Calculations on a Zn atom (bonded to 4 O; 2.53 Å from the defect) at an O vacancy holding two H (charge +2; as one H on metal and a hydroxyl; the missing O was bonded to 2 In and 1 Ga; nearest metals Ga at 1.8 Å, In at 2.1 Å, In at 3.0 Å, Ga at 3.7 Å and Ga at 3.7 Å) in InGaZnO4 (amorphous) with DFT-r2SCAN (remark: not checked against measurements; a learned potential made the glass; without the cell's charged background, about 0.2 eV higher per unit of positive charge; with the core hole its sign may differ) yield a Zn 1s XPS binding energy shift (initial-state approximation) referenced to the mean of all Zn sites in the defect-free film of 0.06 eV and a Zn 1s binding energy shift in the initial-state approximation, relative to the same atom without the defect of 0.54 eV.